First-principles data

| crystal | symmetry | case | method | remark | result |
|---|---|---|---|---|---|
| cubic TaV | Pm3̄m | SL with (m, n) = (1, 1) | DFT (PBEsol) | - | mean density of states in a window of roughly ±0.4 eV centred on EF 1.583 states/eV per atom; Drude plasma energy ħω_p averaged over directions 8.402 eV; ⟨ρλ⟩ (orientational average) 3.765 10⁻¹⁶ Ω m² |
| orthorhombic copper germanium sulfide (Cu₂GeS₃) | Imm2 | - | optPBE-vdW | - | mean density of states in a window of roughly ±0.4 eV centred on EF 0.186 states/eV per atom |
| triclinic HfAu₄Zn | P1̄ | - | optPBE-vdW | - | mean density of states in a window of roughly ±0.4 eV centred on EF 0.334 states/eV per atom |
| cubic Mo₆AlGe | Pm3̄ | - | r2SCAN meta-GGA | - | mean density of states in a window of roughly ±0.4 eV centred on EF 0.451 states/eV per atom; Hill shear modulus 131.8 GPa; aggregate Young's modulus Y (VRH) 335.5 GPa; maximum zone-centre vibrational frequency of the computational cell 350.9 cm^-1; Poisson's ratio (Voigt–Reuss–Hill average) 0.273; aggregate compressional wave velocity VP 6.742 km s⁻¹ |
| cubic MgScCu₄ | F4̄3m | - | r2SCAN meta-GGA | - | mean density of states in a window of roughly ±0.4 eV centred on EF 0.479 states/eV per atom |
| triclinic V₂Al₂Zn | P1̄ | - | r2SCAN meta-GGA | - | mean density of states in a window of roughly ±0.4 eV centred on EF 0.633 states/eV per atom; maximum zone-centre vibrational frequency of the computational cell 353.0 cm^-1 |
| orthorhombic Fe₂Co₂NiPt₃ | Fmmm | - | DFT (PBEsol) | - | mean density of states in a window of roughly ±0.4 eV centred on EF 0.868 states/eV per atom; spin polarisation near the Fermi level -39.49 %; Hill shear modulus 119.8 GPa; aggregate Young's modulus Y (VRH) 307.8 GPa; maximum zone-centre vibrational frequency of the computational cell 269.9 cm^-1; highest spin magnetic moment among all atomic sites 2.950 μB |
| tetragonal Rh₆CuNiAl₄ | I4/mmm | (100) biaxial strain, ε = -1.5% | DFT (PBEsol) | - | mean density of states in a window of roughly ±0.4 eV centred on EF 0.694 states/eV per atom; spin polarisation near the Fermi level -25.05 %; highest spin magnetic moment among all atomic sites 0.882 μB; total energy per atom referenced to zero strain 7.890 meV per atom; average in-plane normal stress (+ tensile, − compressive) -6.721 GPa |
| triclinic In₆N₂P₂SbAs | P1 | - | r2SCAN meta-GGA | - | mean density of states in a window of roughly ±0.4 eV centred on EF 0.058 states/eV per atom |
| monoclinic Sn₃Ge₂Pb₇ | Cm | - | r2SCAN meta-GGA | - | mean density of states in a window of roughly ±0.4 eV centred on EF 0.216 states/eV per atom |
| tetragonal ordered Ge₃Mo₀.₅W₀.₅Co₂ | I4/mmm | - | vdW-DF-C09 | - | mean density of states in a window of roughly ±0.4 eV centred on EF 0.852 states/eV per atom |
| orthorhombic Ti₃Mo | Imma | - | DFT (PBEsol) | - | mean density of states in a window of roughly ±0.4 eV centred on EF 1.514 states/eV per atom |
| orthorhombic Mn₃Co₅RuBi₃ | Imm2 | - | HSE06 hybrid DFT | - | mean density of states in a window of roughly ±0.4 eV centred on EF 0.443 states/eV per atom; spin polarisation near the Fermi level -31.01 %; highest spin magnetic moment among all atomic sites 4.167 μB; mixing enthalpy with respect to Fm3̄m MnRu₂Bi and Fm3̄m MnCo₂Bi -11.20 meV per atom |
| monoclinic ordered ZrSi₀.₂₅Ge₁.₇₅ | Cm | - | r2SCAN meta-GGA | - | mean density of states in a window of roughly ±0.4 eV centred on EF 0.293 states/eV per atom; maximum zone-centre vibrational frequency of the computational cell 281.2 cm^-1; mixing enthalpy with respect to Cmcm ZrSi₂ and Cmcm ZrGe₂ 5.854 meV per atom |
| tetragonal ZrTiNbN₃ | I4mm | - | HSE06 hybrid DFT | - | mean density of states in a window of roughly ±0.4 eV centred on EF 0.334 states/eV per atom |
| MoS3 | Imma | - | DFT (PBEsol) | - | mean density of states in a window of roughly ±0.4 eV centred on EF 0.611 states/eV per atom |
| triclinic WNbRuNi | P1̄ | - | r2SCAN meta-GGA | doubtful: the average over energy may be far from the value at the Fermi level itself, and can even change the other way | mean density of states in a window of roughly ±0.4 eV centred on EF 0.718 states/eV per atom |
| monoclinic Y₆Ge₃Se₂S | C2/m | - | OFR2 | - | mean density of states in a window of roughly ±0.4 eV centred on EF 0.248 states/eV per atom |
| orthorhombic LaGe₅ | Immm | - | r2SCAN meta-GGA | - | mean density of states in a window of roughly ±0.4 eV centred on EF 0.389 states/eV per atom |
| 2H-silver | - | - | WC | - | mean density of states in a window of roughly ±0.4 eV centred on EF 0.281 states/eV per atom |
| triclinic ordered Ni₅Si₀.₅Ge₀.₅ | P1̄ | - | WC | - | mean density of states in a window of roughly ±0.4 eV centred on EF 1.363 states/eV per atom; highest spin magnetic moment among all atomic sites 0.002 μB |
| Mg3ZrSc2Pd6 | Immm | - | r2SCAN meta-GGA | - | mean density of states in a window of roughly ±0.4 eV centred on EF 0.568 states/eV per atom |
| WCu4 | C2/m | - | HSE06 hybrid DFT | - | mean density of states in a window of roughly ±0.4 eV centred on EF 0.354 states/eV per atom |
| ZrVN2 | P-6 | - | TPSS | - | mean density of states in a window of roughly ±0.4 eV centred on EF 0.464 states/eV per atom |